Calculated properties

Bi3 Br7 Se1 [P3m1, no. 156] | r2SCAN+rVV10 | shear modulus 8 GPa | Young's modulus 21 GPa
Cu7 La1 O12 [Im-3, no. 204] | r2SCAN+U | shear modulus 96 GPa | Young's modulus 249 GPa
In2 S1 Te2 [R3m, no. 160] | r2SCAN+rVV10 | shear modulus 11 GPa | Young's modulus 29 GPa
Nb2 Pt1 Zr2 [I4/mmm, no. 139] | r2SCAN+rVV10 | shear modulus 53 GPa | Young's modulus 143 GPa
Cu1 Hf4 Si4 [C2/m, no. 12] | DFT (r2SCAN) | shear modulus 105 GPa | Young's modulus 260 GPa
Fe4 Ga11 Mn9 [Cmmm, no. 65] | DFT (r2SCAN) | shear modulus 49 GPa | Young's modulus 127 GPa
Cr1 Gd1 O3 [Pnma, no. 62] | r2SCAN+U+rVV10 | shear modulus 103 GPa | Young's modulus 266 GPa
Hf6 N5 [C2/m, no. 12] | DFT (r2SCAN) | shear modulus 142 GPa | Young's modulus 359 GPa
Hf3 O1 Y1 [Pm-3m, no. 221] | DFT (r2SCAN) | shear modulus 56 GPa | Young's modulus 145 GPa
Ge2 Ru1 Sc1 [Pbam, no. 55] | DFT (r2SCAN) | shear modulus 83 GPa | Young's modulus 210 GPa
PtGa26As27 [F-43m] | DFT (r2SCAN) | shear modulus 39 GPa | Young's modulus 99 GPa
N2 Sr1 [I4/mmm, no. 139] | r2SCAN+rVV10 | shear modulus 40 GPa | Young's modulus 102 GPa